Q: What does HSE06-D3(BJ)//r²SCAN+rVV10 give for the reaction EtOH → OEt* + H* (by O-H scission, opening one of the surface's Si-O bonds; EtOH = ethanol) on a-SiO2 (4.1 OH/nm²) (surface cell area 1.45 nm²) (remark: not checked against measurements; one patch of a glass that a learned potential made; the slab has a lower form)?
A: The ΔE_rxn (separated reactants → adsorbed products) is -0.76 eV.

Task: estimate the r²SCAN+rVV10//rev-vdW-DF2 result for the elementary step Al(CH3CH(CH2)CH3)Cl* → CH3CH(CH2)CH3* + AlCl* on Al3Ta(110) (Al termination) (remark: this method puts whole depositions too far uphill).
Answer: reaction energy for separately adsorbed reactants and products 0.79 eV

Task: estimate the rev-vdW-DF2 result for the reaction CH3C(CH2)NCCHN* → CH2C(CH2)NCCHN* + H* on Ni-terminated δ-Ni2Si(100) (axes b < a < c) (remark: not checked against measurements).
Answer: reaction energy for separately adsorbed reactants and products 0.24 eV

Task: estimate the r²SCAN+rVV10//rev-vdW-DF2 result for the reaction Ti(CH3CH(CH3)O)3N* → Ti(CH3CH(CH3)O)3* + N* on N/Ti-terminated TiN(100) (remark: this method puts whole depositions too far uphill).
Answer: reaction energy for separately adsorbed reactants and products 2.79 eV

Q: What does r²SCAN+rVV10//rev-vdW-DF2 give for CH3CO* → CH3C* + O* on Co(0001) (remark: not checked against measurements)?
A: The reaction energy for separately adsorbed reactants and products is -0.49 eV.

Task: estimate the r²SCAN on r²SCAN+rVV10 geometries result for the reaction B-O + HF → B-F + H-O of one molecule with one B-O bond in boron-doped amorphous silica (4 B per 15 Si, Si30B8O72 supercell) (3-bond average, typical sites) (remark: the same calculation in r2SCAN+rVV10 missed its lab check on reaction energies; the glass is a bond-switching model; at some sites the attacked bond doesn't fully break).
Answer: Δ_rE relative to the infinitely separated molecule and glass, negative if exoergic -0.18 eV

Task: estimate the RPBE//rev-vdW-DF2 result for loss of one I atom from adsorbed SiFI2 to the surface, forming SiFI* and I*, on Si-terminated CoSi2(111) (remark: not checked against measurements).
Answer: reaction energy for separately adsorbed reactants and products -0.34 eV

Task: estimate the r²SCAN+rVV10//rev-vdW-DF2 result for SiHCl2(a) → SiCl2(a) + H(a) on the Si-terminated (112) face of the tetragonal polymorph of WSi2 (remark: not checked against measurements).
Answer: reaction energy for separately adsorbed reactants and products -0.42 eV

Task: estimate the ωB97M-V//r²SCAN+rVV10 result for the reaction N-AlMe2* + NH3 + NH3 → N-AlMe(NH2)* + CH4 + NH3 (co-reactant's ligand exchange; following N-H* + AlMe3 → N-AlMe2* + CH4; the grafted Al is bonded to one N and two NH2 of the surface) on β-Si3N4(0001) with 6.0 NH2 and 6.0 NH per nm² (1.50 nm² cell) (remark: not checked against measurements; other bonds change too).
Answer: ΔE_rxn from the separated reactants to the separated products -0.43 eV, energy of reaction from isolated reactants to adsorbed products, before any product desorbs -0.97 eV and energy cost of releasing both volatile products from the surface into the gas phase 0.54 eV

Q: What does RPBE//rev-vdW-DF2 give for the reaction C2H5* → CH3* + CH2* on Al/Ir-terminated IrAl(110) (remark: not checked against measurements)?
A: The reaction energy for separately adsorbed reactants and products is 0.48 eV.

Task: estimate the optB88-vdW//rev-vdW-DF2 result for the loss of one H atom from adsorbed CH2CHCC to the Al/Rh-terminated RhAl(110) surface, leaving CHCHCC* and H* (remark: not checked against measurements).
Answer: reaction energy for separately adsorbed reactants and products 0.10 eV

Task: estimate the r²SCAN+rVV10//rev-vdW-DF2 result for the reaction (CH3)3CNH* → (CH3)3CN* + H* on N-terminated ε-TaN(10-11) (remark: not checked against measurements).
Answer: reaction energy for separately adsorbed reactants and products -0.96 eV

Task: estimate the HSE06-D3(BJ)//r²SCAN+rVV10 result for the reaction Ru(tmm)(CO)3 → Ru(tmm)(CO)2* + CO (Ru(tmm)(CO)3 = tricarbonyl(trimethylenemethane)ruthenium) at a full inhibitor layer of acetylacetone (enol) (bound by Hacac + OH* → C5H7O2* + H2O; 2.8 per nm²), less one molecule per cell, on w-CoO(0001) with a bridging OH density of 5.7 × 10¹⁴ cm⁻² (Co native oxide model) (surface cell area 1.40 nm²) (remark: not checked against measurements).
Answer: ΔE_rxn (separated reactants → adsorbed products) 1.10 eV and ΔE_rxn (separated reactants → separated products) 0.82 eV

Q: What does r²SCAN+rVV10//rev-vdW-DF2 give for the reaction CH3C* → CH2C* + H* on Ni/Si-terminated NiSi(111) (remark: not checked against measurements)?
A: The reaction energy for separately adsorbed reactants and products is -0.45 eV.

Q: What does RPBE//r²SCAN+rVV10 give for the reaction C5H5* + H* → CpH (ligand's removal by adsorbed hydrogen; following CpH → C5H5* + H*) on W(110) clean surface (1.13 nm² supercell) (remark: not checked against measurements)?
A: The energy change of reaction, final state = separated products is 1.75 eV, the reaction energy ΔE before by-product desorption, products adsorbed is 0.75 eV and the energy of desorption of the gaseous product is 1.00 eV.

Task: estimate the r²SCAN+rVV10//rev-vdW-DF2 result for the reaction cyclo[C(CH(CH3)2)CH2CH2CH(CH3)CH2CH2]* → cyclo[C(CH(CH3)2)CH2CH2CH(CH3)CH2CH]* + H* on Ru(10-11) (remark: not checked against measurements).
Answer: reaction energy for separately adsorbed reactants and products -0.80 eV

Q: What does rev-vdW-DF2 give for Ti(CH3)* -> Ti(CH2)* + H* on γ-TiAl(110) with Al termination (remark: this method puts whole depositions too far uphill)?
A: The reaction energy for separately adsorbed reactants and products is -0.28 eV.

Q: What does RPBE//r²SCAN+rVV10 give for the reaction O-H* + O-GaMe2* → (O)2GaMe* + CH4 (later ligand exchange; following O-H* + GaMe3 → O-GaMe2* + CH4; the grafted Ga is bonded to one O and one OH of the surface) on hydroxylated bixbyite In2O3(111) surface with a bridging OH density of 3.4 nm⁻² (1.78 nm² supercell) (remark: not checked against measurements)?
A: The energy change of reaction to the separated products at the most favorable site identified is 0.09 eV.

Task: estimate the optB88-vdW//rev-vdW-DF2 result for loss of one Cl atom from adsorbed Ti(CH3)Cl to the surface, forming Ti(CH3)* and Cl*, on Al-terminated Al3Ti(110) (remark: this method puts whole depositions too far uphill).
Answer: reaction energy for separately adsorbed reactants and products 0.87 eV

Task: estimate the rev-vdW-DF2 result for the surface reaction Al(CH3)(ads) + H(ads) → Al(ads) + CH4(ads) on Al-terminated RuAl(100) (remark: this method puts whole depositions too far uphill).
Answer: reaction energy for separately adsorbed reactants and products -0.24 eV

Q: What does optB88-vdW//rev-vdW-DF2 give for SiH4(ads) → SiH3(ads) + H(ads) on Si-terminated PtSi(011) (axes b < a < c) (remark: not checked against measurements)?
A: The reaction energy for separately adsorbed reactants and products is -1.26 eV.

Task: estimate the HSE06-D3(BJ)//r²SCAN+rVV10 result for the etch step (*Si)(*SiH)SiCl2 → the surface without it + SiCl2(g) (SiCl2 leaving; once the site has reacted with 1 HCl) on Si(110):H (1 H per top Si) (cell area 1.25 nm²) (remark: r2SCAN+rVV10 missed its lab check on desorption).
Answer: ΔE for the reaction giving separated products 1.77 eV and desorption energy E_des of the volatile product 0.57 eV

Task: estimate the r²SCAN+rVV10 result for the reaction Ru(acac)2(CO)2 → Ru(acac)2(CO)* + CO (Ru(acac)2(CO)2 = bis(acetylacetonato)dicarbonylruthenium) on native oxide of molybdenum, modeled as amorphous MoO3 with 4.1 OH per nm² (surface cell area 1.46 nm²) (remark: not checked against measurements; one patch of a glass that a learned potential made).
Answer: ΔE_rxn (separated reactants → separated products) -0.13 eV

Task: estimate the r²SCAN+rVV10//rev-vdW-DF2 result for C2H4* → CH2CH* + H* on Ni(111) (remark: not checked against measurements).
Answer: reaction energy for separately adsorbed reactants and products 0.04 eV

Task: estimate the RPBE//rev-vdW-DF2 result for the reaction cyclo[CCCH2CH2CCHCH2CH]* → cyclo[CCCH2CHCCHCH2CH]* + H* on Ir(111) (remark: not checked against measurements).
Answer: reaction energy for separately adsorbed reactants and products 0.18 eV

Task: estimate the r²SCAN+rVV10//rev-vdW-DF2 result for the elementary step HF* → F* + H* on the Ru/Si-terminated (110) surface of RuSi in the CsCl structure (remark: not checked against measurements).
Answer: reaction energy for separately adsorbed reactants and products -0.91 eV

Q: What does r²SCAN+rVV10//rev-vdW-DF2 give for the surface step HCOOH* + I* → HCOO* + HI* on the (111) face of copper (remark: not checked against measurements)?
A: The reaction energy for separately adsorbed reactants and products is 1.32 eV.

Task: estimate the r²SCAN+rVV10 result for the etch step *AlH2 + *H → AlH3(g) (the Al is an adatom, and takes H from the terrace) on Al(111) with 0.9 H/nm² on the terrace (1.10 nm² supercell) (remark: not checked against measurements).
Answer: ΔE_rxn including desorption of the products 0.96 eV, E_rxn to the adsorbed product state -0.54 eV and ΔE_des of the gaseous product 1.51 eV

Task: estimate the rev-vdW-DF2 result for the elementary step Mo(CO)4* + * → Mo(CO)3* + CO* on Mo(110) (remark: this method puts whole depositions too far uphill).
Answer: reaction energy for separately adsorbed reactants and products -0.28 eV

Q: What does rev-vdW-DF2 give for CCCHO* → CCCO* + H* on Rh(211) (remark: not checked against measurements)?
A: The reaction energy for separately adsorbed reactants and products is -0.41 eV.

Task: estimate the r²SCAN+rVV10 result for the reaction In (second layer) + Ge (top layer) → In (top layer) + Ge (second layer) (direct exchange between the top two layers; the two bonded atoms swap places directly, with no adatom or vacancy to help) on clean Si(001)-(2×1) capped with a single atomic layer of Ge (2.36 nm² supercell) (remark: not checked against measurements).
Answer: reaction energy (ΔE_rxn) -0.71 eV

Q: What does RPBE//rev-vdW-DF2 give for the reaction Ni(tmeda)* → Ni(CH3N(CH3)CH2CHN(CH3)CH3)* + H* on Al/Ni-terminated NiAl(110) (tmeda: tetramethylethylenediamine) (remark: this method puts whole depositions too far uphill)?
A: The reaction energy for separately adsorbed reactants and products is 0.57 eV.